Simulation summary

When an isolated sheet of ordered Sb$_2$S$_{0.5}$Se$_{0.5}$Te$_2$ (uniaxial strain of +2% parallel to the shortest primitive vector) is calculated with PBEsol, the hole effective mass m$_h$* harmonically averaged over directions is 0.291 m_e, the total energy per atom referenced to zero strain is 2.028 meV/atom and the 2D uniaxial stress σ (positive in tension) is 1.100 N/m.